First-principles data

[r²SCAN with half a core hole] amorphous In-Ga-Zn-O (In:Ga:Zn = 3:2:1), O atom (of a hydroxyl; neighbours In at 2.07 Å (which has 5 O), In at 2.14 Å (6 O); H at 0.976 Å; 0.98 Å from the defect) at interstitial H (charge +1; as a hydroxyl; nearest metals In at 2.6 Å, Ga at 2.6 Å, In at 2.8 Å, In at 3.1 Å and In at 3.1 Å) (remark: such values missed their lab check; a learned potential made the glass; includes a lasting rearrangement of the glass): O K-edge absorption onset shift relative to the same atom without the defect = 0.84 eV, ΔE_centroid (O K-edge XAS, relative to the same atom without the defect) = 1.29 eV
[r²SCAN with a full core hole] amorphous InGaZnO₄ generated with a cooling rate of 270 K/ps, O atom (neighbours Ga at 1.82 Å (which has 4 O), Zn at 1.95 Å (4 O), In at 2.09 Å (3 O); 2.6 Å from the defect) at an O vacancy (charge 0; the missing O was bonded to 1 In and 3 Zn; nearest metals In at 1.4 Å, Zn at 1.7 Å, Zn at 2.1 Å, Zn at 2.4 Å and Ga at 3.7 Å) (remark: such values missed their lab check; a learned potential made the glass): O K-edge absorption onset shift relative to the same atom without the defect = 0.12 eV, ΔE_centroid (O K-edge XAS, relative to the same atom without the defect) = 0.04 eV
[LAK with a full core hole on r²SCAN geometries] amorphous In-Ga oxide (In:Ga = 2:1), O atom (of a hydroxyl; neighbours In at 2.13 Å (which has 6 O), In at 2.16 Å (6 O); H at 0.985 Å; 0.98 Å from the defect) at interstitial H (charge +1; as a hydroxyl; nearest metals In at 2.5 Å, In at 2.6 Å, In at 2.7 Å, In at 2.7 Å and Ga at 3.2 Å) (remark: such values missed their lab check; a learned potential made the glass): O K-edge absorption onset shift relative to the same atom without the defect = 1.53 eV, ΔE_centroid (O K-edge XAS, relative to the same atom without the defect) = 0.94 eV
[LAK with a full core hole on r²SCAN geometries] a-In-Ga-O (cation ratio In:Ga = 1:2), O atom (of a hydroxyl; neighbours Ga at 2.09 Å (which has 5 O), In at 2.23 Å (5 O), In at 2.35 Å (6 O); H at 1.007 Å; 1.01 Å from the defect) at interstitial H (charge +1; as a hydroxyl; nearest metals Ga at 2.3 Å, In at 2.4 Å, In at 2.6 Å, Ga at 2.7 Å and In at 2.9 Å) (remark: such values missed their lab check; a learned potential made the glass): O K-edge absorption onset shift relative to the same atom without the defect = 1.84 eV, ΔE_centroid (O K-edge XAS, relative to the same atom without the defect) = 1.29 eV
[r²SCAN with half a core hole] a-In-Ga-O (cation ratio In:Ga = 3:1), O atom (neighbours Ga at 1.86 Å (which has 4 O), In at 2.05 Å (4 O), In at 2.37 Å (6 O); 2.42 Å from the defect) at an O vacancy (charge 0; the missing O was bonded to 2 In and 1 Ga; nearest metals In at 1.6 Å, Ga at 1.6 Å, In at 2.3 Å, In at 3.2 Å and Ga at 3.5 Å) (remark: such values missed their lab check; a learned potential made the glass): O K-edge absorption onset shift relative to the same atom without the defect = -0.62 eV, ΔE_centroid (O K-edge XAS, relative to the same atom without the defect) = -0.15 eV
[LAK with a full core hole on r²SCAN geometries] a-In-Zn-O (cation ratio In:Zn = 2:1), O atom (of a hydroxyl; neighbours In at 2.21 Å (which has 6 O), In at 2.30 Å (5 O), In at 2.37 Å (6 O); H at 0.970 Å; 0.97 Å from the defect) at interstitial H (charge +1; as a hydroxyl; nearest metals In at 2.6 Å, In at 2.6 Å, In at 2.9 Å, In at 3.4 Å and In at 3.5 Å) (remark: such values missed their lab check; a learned potential made the glass): O K-edge absorption onset shift relative to the same atom without the defect = 2.11 eV, ΔE_centroid (O K-edge XAS, relative to the same atom without the defect) = 0.87 eV
[LAK with a full core hole on r²SCAN geometries] amorphous In-Ga-Zn-O (In:Ga:Zn = 2:3:1), O atom (neighbours Ga at 1.84 Å (which has 4 O), Ga at 1.87 Å (4 O), In at 2.17 Å (5 O); 2.86 Å from the defect) at an O vacancy (charge +2; the missing O was bonded to 2 Ga and 1 Zn; nearest metals Zn at 2.2 Å, In at 2.5 Å, Ga at 2.7 Å, Ga at 3.0 Å and Zn at 3.2 Å) (remark: such values missed their lab check; a learned potential made the glass): O K-edge absorption onset shift relative to the same atom without the defect = 0.09 eV, ΔE_centroid (O K-edge XAS, relative to the same atom without the defect) = -0.11 eV
[r²SCAN with half a core hole] a-Ga-Zn-O (cation ratio Ga:Zn = 1:2), O atom (neighbours Zn at 1.95 Å (which has 4 O), Zn at 1.95 Å (4 O), Zn at 1.99 Å (3 O), Zn at 2.06 Å (4 O); 2.98 Å from the defect) at an O vacancy (charge 0; the missing O was bonded to 1 Ga and 2 Zn; nearest metals Zn at 1.3 Å, Ga at 1.6 Å, Zn at 1.7 Å, Zn at 3.4 Å and Ga at 3.5 Å) (remark: such values missed their lab check; a learned potential made the glass): O K-edge absorption onset shift relative to the same atom without the defect = -0.67 eV, ΔE_centroid (O K-edge XAS, relative to the same atom without the defect) = 0.15 eV
[r²SCAN with a full core hole] non-crystalline Ga₂O₃, O atom (neighbours Ga at 1.85 Å (which has 4 O), Ga at 1.94 Å (5 O), Ga at 2.05 Å (5 O); 2.5 Å from the defect) at an O vacancy (charge +2; the missing O was bonded to 3 Ga; nearest metals Ga at 2.2 Å, Ga at 2.5 Å, Ga at 2.5 Å, Ga at 3.0 Å and Ga at 3.6 Å) (remark: such values missed their lab check; a learned potential made the glass): O K-edge absorption onset shift relative to the same atom without the defect = -0.72 eV, ΔE_centroid (O K-edge XAS, relative to the same atom without the defect) = -0.40 eV
[LAK with a full core hole on r²SCAN geometries] a-Ga-Zn-O (cation ratio Ga:Zn = 1:1), O atom (neighbours Ga at 1.86 Å (which has 4 O), Ga at 1.86 Å (5 O), Zn at 2.21 Å (4 O), Zn at 2.27 Å (5 O); 2.61 Å from the defect) at an O vacancy (charge +2; the missing O was bonded to 2 Ga and 1 Zn; nearest metals Zn at 1.5 Å, Ga at 2.1 Å, Ga at 2.9 Å, Zn at 3.1 Å and Ga at 3.3 Å) (remark: such values missed their lab check; a learned potential made the glass; includes a lasting rearrangement of the glass): O K-edge absorption onset shift relative to the same atom without the defect = -0.37 eV, ΔE_centroid (O K-edge XAS, relative to the same atom without the defect) = -0.31 eV
[r²SCAN with a full core hole] a-In-Zn-O (cation ratio In:Zn = 1:5), O atom (of a hydroxyl; neighbours Zn at 1.99 Å (which has 4 O), Zn at 2.04 Å (4 O), Zn at 2.16 Å (5 O); H at 1.024 Å; 1.02 Å from the defect) at interstitial H (charge +1; as a hydroxyl; nearest metals Zn at 2.2 Å, Zn at 2.4 Å, Zn at 2.5 Å, Zn at 2.6 Å and Zn at 3.0 Å) (remark: such values missed their lab check; a learned potential made the glass; includes a lasting rearrangement of the glass): O K-edge absorption onset shift relative to the same atom without the defect = 1.41 eV, ΔE_centroid (O K-edge XAS, relative to the same atom without the defect) = 1.19 eV
[LAK with a full core hole on r²SCAN geometries] a-In-Zn-O (cation ratio In:Zn = 5:1), O atom (of a hydroxyl; neighbours Zn at 2.04 Å (which has 4 O), In at 2.20 Å (6 O), Zn at 2.25 Å (4 O); H at 0.965 Å; 0.97 Å from the defect) at interstitial H (charge +1; as a hydroxyl; nearest metals Zn at 2.6 Å, In at 2.7 Å, Zn at 2.8 Å, In at 2.9 Å and In at 3.2 Å) (remark: such values missed their lab check; a learned potential made the glass): O K-edge absorption onset shift relative to the same atom without the defect = 1.84 eV, ΔE_centroid (O K-edge XAS, relative to the same atom without the defect) = 0.79 eV
[LAK with a full core hole on r²SCAN geometries] a-Ga-Zn-O (cation ratio Ga:Zn = 1:5), O atom (neighbours Ga at 1.88 Å (which has 4 O), Zn at 1.93 Å (4 O), Zn at 2.09 Å (4 O), Zn at 2.10 Å (4 O); 1.54 Å from the defect) at an O vacancy (charge +2; the missing O was bonded to 1 Ga and 3 Zn; nearest metals Zn at 1.8 Å, Zn at 2.1 Å, Zn at 2.3 Å, Ga at 2.5 Å and Zn at 3.2 Å) (remark: such values missed their lab check; a learned potential made the glass): O K-edge absorption onset shift relative to the same atom without the defect = 0.20 eV, ΔE_centroid (O K-edge XAS, relative to the same atom without the defect) = -0.02 eV
[LAK with a full core hole on r²SCAN geometries] a-In-Zn-O (cation ratio In:Zn = 1:2), O atom (neighbours Zn at 2.02 Å (which has 4 O), Zn at 2.02 Å (4 O), Zn at 2.05 Å (4 O), In at 2.15 Å (5 O); 1.66 Å from the defect) at an O vacancy (charge +2; the missing O was bonded to 1 In and 3 Zn; nearest metals Zn at 1.8 Å, In at 2.5 Å, Zn at 2.5 Å, Zn at 2.6 Å and In at 3.3 Å) (remark: such values missed their lab check; a learned potential made the glass; includes a lasting rearrangement of the glass): O K-edge absorption onset shift relative to the same atom without the defect = -0.32 eV, ΔE_centroid (O K-edge XAS, relative to the same atom without the defect) = -0.21 eV
[r²SCAN with a full core hole] a-Ga-Zn-O (cation ratio Ga:Zn = 2:1), O atom (of a hydroxyl; neighbours Ga at 1.92 Å (which has 4 O), Zn at 2.01 Å (4 O), Zn at 2.18 Å (4 O); H at 0.985 Å; 0.98 Å from the defect) at interstitial H (charge +1; as a hydroxyl; nearest metals Ga at 2.4 Å, Zn at 2.5 Å, Ga at 2.7 Å, Ga at 2.8 Å and Zn at 2.8 Å) (remark: such values missed their lab check; a learned potential made the glass): O K-edge absorption onset shift relative to the same atom without the defect = 2.47 eV, ΔE_centroid (O K-edge XAS, relative to the same atom without the defect) = 0.92 eV
[r²SCAN with a full core hole] a-Ga-Zn-O (cation ratio Ga:Zn = 5:1), O atom (neighbours Ga at 1.77 Å (which has 4 O), Ga at 1.78 Å (4 O); 2.84 Å from the defect) at an O vacancy (charge +2; the missing O was bonded to 3 Ga; nearest metals Ga at 2.2 Å, Ga at 2.4 Å, Ga at 2.5 Å, Ga at 2.5 Å and Ga at 2.8 Å) (remark: such values missed their lab check; a learned potential made the glass; includes a lasting rearrangement of the glass): O K-edge absorption onset shift relative to the same atom without the defect = -1.37 eV, ΔE_centroid (O K-edge XAS, relative to the same atom without the defect) = 0.01 eV